Calculated properties

We ran PET-OMAD-S (machine-learned potential) on Ti2Pt2GeSn in R3m, no. 160 and found that its Hill-averaged shear modulus GH is 58.54 GPa, its Young's modulus (Voigt–Reuss–Hill average) is 155.4 GPa, its elastic stiffness c11 is 234.5 GPa, its elastic stiffness c12 is 112.6 GPa, its elastic stiffness c13 is 103.4 GPa and its elastic stiffness c33 is 245.1 GPa.
We ran r²SCAN on Al2SrTe4 in I422, no. 97 and found that its Hill-averaged shear modulus GH is 16.22 GPa, its Young's modulus (Voigt–Reuss–Hill average) is 40.47 GPa, its elastic stiffness c11 is 36.46 GPa, its elastic stiffness c12 is 20.26 GPa and its elastic stiffness c13 is 15.15 GPa.
We ran MACE-MPA-0 (machine-learned potential) on Pd2PtZr in P4/mmm, no. 123 and found that its Hill-averaged shear modulus GH is 92.35 GPa, its Young's modulus (Voigt–Reuss–Hill average) is 241.4 GPa, its elastic stiffness c11 is 327.1 GPa, its elastic stiffness c12 is 157.3 GPa, its elastic stiffness c13 is 155.9 GPa and its elastic stiffness c33 is 287.5 GPa.
We ran SOGGA on BiMgCsBr6 in P312, no. 149 and found that its Hill-averaged shear modulus GH is 4.61 GPa, its Young's modulus (Voigt–Reuss–Hill average) is 12.35 GPa, its elastic stiffness c11 is 23.28 GPa, its elastic stiffness c12 is 12.51 GPa and its elastic stiffness c13 is 9.43 GPa.
We ran PET-OMAD-S (machine-learned potential) on Pd3Pb in Pm-3m and found that its Hill-averaged shear modulus GH is 50.86 GPa, its Young's modulus (Voigt–Reuss–Hill average) is 136.4 GPa, its elastic stiffness c11 is 196.6 GPa, its elastic stiffness c12 is 115.6 GPa, its elastic stiffness c44 is 59.22 GPa and its Poisson's ratio (Voigt–Reuss–Hill average) is 0.341.
When K2CdSnBi2 in P3m1 is calculated with PET-MAD-S 1.6 (machine-learned potential), the Hill-averaged shear modulus GH is 8.81 GPa, the Young's modulus (Voigt–Reuss–Hill average) is 22.72 GPa, the elastic stiffness c11 is 39.61 GPa, the elastic stiffness c12 is 15.04 GPa, the elastic stiffness c13 is 7.73 GPa and the elastic stiffness c33 is 27.24 GPa.
When InAlSe2 in C2/m is calculated with PBEsol, the Hill-averaged shear modulus GH is 12.52 GPa, the Young's modulus (Voigt–Reuss–Hill average) is 31.73 GPa, the Poisson's ratio (Voigt–Reuss–Hill average) is 0.267, the longitudinal sound speed in the polycrystalline material is 2.989 km s⁻¹, the isotropic aggregate VS is 1.685 km s⁻¹ and the Debye temperature from elastic wave velocities is 183.3 K.
We ran SevenNet-0 (machine-learned potential) on Mg4Hg2S3Se3 in P3m1, no. 156 and found that its Hill-averaged shear modulus GH is 15.21 GPa, its Young's modulus (Voigt–Reuss–Hill average) is 41.18 GPa, its elastic stiffness c11 is 68.46 GPa, its elastic stiffness c12 is 41.64 GPa, its elastic stiffness c13 is 31.09 GPa and its elastic stiffness c33 is 78.09 GPa.
We ran PET-OMAD-S+D3(BJ) (machine-learned potential) on Zn2HgCd2S5 in R3m, no. 160 and found that its Hill-averaged shear modulus GH is 20.32 GPa, its Young's modulus (Voigt–Reuss–Hill average) is 55.52 GPa, its elastic stiffness c11 is 92.93 GPa, its elastic stiffness c12 is 55.50 GPa, its elastic stiffness c13 is 50.55 GPa and its elastic stiffness c33 is 126.8 GPa.
We ran MACE-MPA-0+D3(BJ) (machine-learned potential) on AgMgAsO4 in Cmcm, no. 63 and found that its Hill-averaged shear modulus GH is 29.93 GPa, its Young's modulus (Voigt–Reuss–Hill average) is 82.05 GPa, its Poisson's ratio (Voigt–Reuss–Hill average) is 0.371, its longitudinal sound speed in the polycrystalline material is 5.276 km s⁻¹, its isotropic aggregate VS is 2.390 km s⁻¹ and its Debye temperature from elastic wave velocities is 347.8 K.
When PtPdK4H4 in Cmmm, no. 65 is calculated with PBEsol, the Hill-averaged shear modulus GH is 10.80 GPa, the Young's modulus (Voigt–Reuss–Hill average) is 27.34 GPa, the Poisson's ratio (Voigt–Reuss–Hill average) is 0.266, the longitudinal sound speed in the polycrystalline material is 2.970 km s⁻¹ and the isotropic aggregate VS is 1.677 km s⁻¹.
When Cd2SnGeP4 in I-4 is calculated with PET-MAD-S 1.6 (machine-learned potential), the Hill-averaged shear modulus GH is 30.91 GPa, the Young's modulus (Voigt–Reuss–Hill average) is 80.16 GPa, the elastic stiffness c11 is 94.53 GPa, the elastic stiffness c12 is 52.60 GPa, the elastic stiffness c13 is 53.02 GPa and the elastic stiffness c33 is 86.16 GPa.
When ZnCdBe2Se4 in R3m, no. 160 is calculated with PET-MAD-S 1.6 (machine-learned potential), the Hill-averaged shear modulus GH is 31.98 GPa, the Young's modulus (Voigt–Reuss–Hill average) is 81.69 GPa, the elastic stiffness c11 is 101.8 GPa, the elastic stiffness c12 is 36.16 GPa, the elastic stiffness c13 is 34.62 GPa and the elastic stiffness c33 is 140.8 GPa.
We ran PET-OMAD-S+D3(BJ) (machine-learned potential) on ScPSe3 in P2_1/m, no. 11 and found that its Hill-averaged shear modulus GH is 18.09 GPa, its Young's modulus (Voigt–Reuss–Hill average) is 47.92 GPa, its Poisson's ratio (Voigt–Reuss–Hill average) is 0.324, its longitudinal sound speed in the polycrystalline material is 3.731 km s⁻¹, its isotropic aggregate VS is 1.903 km s⁻¹ and its Debye temperature from elastic wave velocities is 230.8 K.
When Rh3Ca2P in R-3m, no. 166 is calculated with PET-OMAD-S (machine-learned potential), the Hill-averaged shear modulus GH is 51.55 GPa, the Young's modulus (Voigt–Reuss–Hill average) is 136.3 GPa, the elastic stiffness c11 is 221.4 GPa, the elastic stiffness c12 is 78.60 GPa, the elastic stiffness c13 is 82.02 GPa and the elastic stiffness c33 is 221.6 GPa.
We ran PET-OMat-S (machine-learned potential) on PbCoF6 in R-3, no. 148 and found that its Hill-averaged shear modulus GH is 18.64 GPa, its Young's modulus (Voigt–Reuss–Hill average) is 41.27 GPa, its elastic stiffness c11 is 36.80 GPa, its elastic stiffness c12 is -7.76 GPa, its elastic stiffness c13 is 18.59 GPa and its elastic stiffness c33 is 56.47 GPa.
When GaPtTa in F-43m, no. 216 is calculated with PET-OMat-S (machine-learned potential), the Hill-averaged shear modulus GH is 61.62 GPa, the Young's modulus (Voigt–Reuss–Hill average) is 164.5 GPa, the elastic stiffness c11 is 222.7 GPa, the elastic stiffness c12 is 137.9 GPa, the elastic stiffness c44 is 79.18 GPa and the Poisson's ratio (Voigt–Reuss–Hill average) is 0.335.
We ran MACE-MPA-0 (machine-learned potential) on TlRbO in R3m, no. 160 and found that its Hill-averaged shear modulus GH is 10.44 GPa, its Young's modulus (Voigt–Reuss–Hill average) is 27.59 GPa, its elastic stiffness c11 is 44.54 GPa, its elastic stiffness c12 is 21.13 GPa, its elastic stiffness c13 is 12.13 GPa and its elastic stiffness c33 is 51.66 GPa.
When Ba7CaO8 in P-6m2 is calculated with rigid-ion Morse (force field), the Hill-averaged shear modulus GH is 25.79 GPa, the Young's modulus (Voigt–Reuss–Hill average) is 67.56 GPa, the highest phonon frequency at q = 0 for the cell used in the calculation is 489.0 cm-1, the Poisson's ratio (Voigt–Reuss–Hill average) is 0.310, the longitudinal sound speed in the polycrystalline material is 3.989 km s⁻¹ and the isotropic aggregate VS is 2.095 km s⁻¹.
We ran PET-OMat-S (machine-learned potential) on LaGaAl in P63/mmc and found that its Hill-averaged shear modulus GH is 48.59 GPa, its Young's modulus (Voigt–Reuss–Hill average) is 115.9 GPa, its elastic stiffness c11 is 141.8 GPa, its elastic stiffness c12 is 35.79 GPa, its elastic stiffness c13 is 35.44 GPa and its elastic stiffness c33 is 85.08 GPa.
We ran PET-OMat-S (machine-learned potential) on Hg2Cd3SeTe4 in R3m, no. 160 and found that its Hill-averaged shear modulus GH is 14.19 GPa, its Young's modulus (Voigt–Reuss–Hill average) is 37.43 GPa, its elastic stiffness c11 is 57.10 GPa, its elastic stiffness c12 is 24.49 GPa, its elastic stiffness c13 is 21.34 GPa and its elastic stiffness c33 is 61.91 GPa.
When ZnCsSb in P-6m2, no. 187 is calculated with PET-OMat-S+D3(BJ) (machine-learned potential), the Hill-averaged shear modulus GH is 17.71 GPa, the Young's modulus (Voigt–Reuss–Hill average) is 42.98 GPa, the elastic stiffness c11 is 71.47 GPa, the elastic stiffness c12 is 19.03 GPa, the elastic stiffness c13 is 6.29 GPa and the elastic stiffness c33 is 35.92 GPa.
When Sc4CuRu3 in Im-3m is calculated with PET-OMAD-S (machine-learned potential), the Hill-averaged shear modulus GH is 53.07 GPa, the Young's modulus (Voigt–Reuss–Hill average) is 139.9 GPa, the highest phonon frequency at q = 0 for the cell used in the calculation is 272.9 cm-1, the energy of mixing ΔE_mix (reference states: ScRu and ScCu, both in space group Pm-3m) is -54.56 meV/atom, the Poisson's ratio (Voigt–Reuss–Hill average) is 0.318 and the longitudinal sound speed in the polycrystalline material is 5.295 km s⁻¹.
We ran PET-OMat-S (machine-learned potential) on VZr3Ta2N6 in P-6m2, no. 187 and found that its Hill-averaged shear modulus GH is 114.7 GPa, its Young's modulus (Voigt–Reuss–Hill average) is 301.7 GPa, its elastic stiffness c11 is 472.7 GPa, its elastic stiffness c12 is 160.7 GPa, its elastic stiffness c13 is 163.4 GPa and its elastic stiffness c33 is 533.7 GPa.
We ran PET-OMAD-S (machine-learned potential) on ScY2ZnN in P4/mmm, no. 123 and found that its Hill-averaged shear modulus GH is 64.67 GPa, its Young's modulus (Voigt–Reuss–Hill average) is 157.0 GPa, its elastic stiffness c11 is 178.0 GPa, its elastic stiffness c12 is 34.27 GPa, its elastic stiffness c13 is 49.41 GPa and its elastic stiffness c33 is 204.4 GPa.
When CaPdF5 in C2/c is calculated with PBEsol, the Hill-averaged shear modulus GH is 25.15 GPa, the Young's modulus (Voigt–Reuss–Hill average) is 67.92 GPa, the Poisson's ratio (Voigt–Reuss–Hill average) is 0.350, the longitudinal sound speed in the polycrystalline material is 5.389 km s⁻¹, the isotropic aggregate VS is 2.585 km s⁻¹ and the Debye temperature from elastic wave velocities is 349.2 K.
We ran PBEsol on ZnHg3S3Se in Pm, no. 6 and found that its Hill-averaged shear modulus GH is 17.89 GPa, its Young's modulus (Voigt–Reuss–Hill average) is 48.85 GPa, its highest phonon frequency at q = 0 for the cell used in the calculation is 300.1 cm-1, its Poisson's ratio (Voigt–Reuss–Hill average) is 0.365, its longitudinal sound speed in the polycrystalline material is 3.431 km s⁻¹ and its isotropic aggregate VS is 1.582 km s⁻¹.
When Zr3C2 in C2/m, no. 12 is calculated with PET-MAD-S 1.6 (machine-learned potential), the Hill-averaged shear modulus GH is 98.56 GPa, the Young's modulus (Voigt–Reuss–Hill average) is 237.7 GPa, the Poisson's ratio (Voigt–Reuss–Hill average) is 0.206, the longitudinal sound speed in the polycrystalline material is 6.558 km s⁻¹, the isotropic aggregate VS is 3.990 km s⁻¹ and the Debye temperature from elastic wave velocities is 521.1 K.
We ran PBEsol on Pb2ZnMgAs4 in I-4, no. 82 and found that its Hill-averaged shear modulus GH is 20.77 GPa, its Young's modulus (Voigt–Reuss–Hill average) is 54.71 GPa, its elastic stiffness c11 is 65.29 GPa, its elastic stiffness c12 is 41.53 GPa, its elastic stiffness c13 is 40.84 GPa and its elastic stiffness c33 is 71.76 GPa.
We ran PET-OMAD-S (machine-learned potential) on ZnNa2GeCl6 in R3, no. 146 and found that its Hill-averaged shear modulus GH is 6.13 GPa, its Young's modulus (Voigt–Reuss–Hill average) is 16.11 GPa, its elastic stiffness c11 is 27.86 GPa, its elastic stiffness c12 is 12.91 GPa, its elastic stiffness c13 is 9.61 GPa and its elastic stiffness c33 is 16.05 GPa.
We ran MACE-MPA-0 (machine-learned potential) on Ni4Ta in I4/m, no. 87 and found that its Hill-averaged shear modulus GH is 78.35 GPa, its Young's modulus (Voigt–Reuss–Hill average) is 207.7 GPa, its elastic stiffness c11 is 280.0 GPa, its elastic stiffness c12 is 146.6 GPa, its elastic stiffness c13 is 170.3 GPa and its elastic stiffness c33 is 253.3 GPa.
When Mg3BN3 in P4/mmm, no. 123 (at p = 10 GPa) is calculated with PET-OMAD-S (machine-learned potential), the Hill-averaged shear modulus GH is 63.53 GPa, the Young's modulus (Voigt–Reuss–Hill average) is 168.6 GPa, the elastic stiffness c11 is 328.4 GPa, the elastic stiffness c12 is 75.76 GPa, the elastic stiffness c13 is 85.85 GPa and the elastic stiffness c33 is 308.8 GPa.